Simulation summary

diffusion of the Al vacancy along the Σ9 (221)[1-10] symmetric tilt grain boundary in CsCl-type NiAl; GGA-PBEsol (remark: not checked against measurements); defect formation energy at the boundary minus that of the same defect in bulk NiAl: -0.28 eV
diffusion of the Al self-interstitial along the coincidence interface of NiAl(110) with two sheets of graphene, 9:20 surface unit cell match, twist angle 30°, graphene strain 0.8% and -1.2%; RPBE+D4 (remark: the same calculation in r2SCAN missed its lab check; an idealized interface; its dispersion energy is unsure; the defect's lowest form includes an antisite, and might come apart); defect formation energy at the boundary minus that of the same defect in bulk NiAl: -4.67 eV
diffusion of the Al self-interstitial along the coincidence interface of NiAl(110) with Ru(0001), CSL-type match of 8:15 surface cells, in-plane rotation 30°, Ru strain -0.2% and -2.2%; GGA-PBEsol (remark: the same calculation in r2SCAN missed its lab check; an idealized interface; the defect's lowest form includes an antisite, and might come apart); defect formation energy at the boundary minus that of the same defect in bulk NiAl: -3.03 eV